Al₂O₃ film on the GaN(0001) substrate, N atom (bonded to 1 N at 1.52 Å and 3 Ga at 2.02 to 2.10 Å; 1.6 Å from the defect's centre; 6.4 Å into the GaN from the interface at the N face (000-1) of GaN) at a Ga vacancy (charge +3; 6.1 Å into the GaN from the interface at the Ga face (0001) of GaN) in a stack
functional: r2SCAN ΔSCF on HSE06 geometries
remark: atoms' shifts narrowly missed their lab check; one small model of the interface; the glass has partly ordered; atoms move off their sites
N 1s XPS chemical shift relative to the average binding energy inside defect-free GaN: 2.08 eV